r2SCAN predicts that the pair of substitutional As on the Si site and off-centre substitutional N on the Ni site in NiSi (nickel monosilicide) (No. 62) (structure type: MnP, supercell: 96 sites, pair distance: 4.15 Å, site-to-site distance: 3.48 Å, shared host neighbors: none, N coordination: 3 Si + 1 Ni) has a shortest N-Si distance of 1.80 Å and a displacement of N off the lattice site of 1.03 Å.